First-principles data

Task: estimate the r2SCAN with spin–orbit coupling result for Fe2Pt8Zn (C2/m).
Answer: magnetic anisotropy constant 1.79 MJ/m³, magnetic anisotropy energy 0.90 meV per magnetic atom, magnetic anisotropy field 7.1 T, magnetic hardness parameter 2.36 and bound on the energy product 80 kJ/m³

Task: estimate the r2SCAN with spin–orbit coupling result for Cs₂MnI₂Br₄ (I4/mmm, No. 139).
Answer: magnetic anisotropy constant 1.14 MJ/m³ and magnetic anisotropy energy 2.3 meV per magnetic atom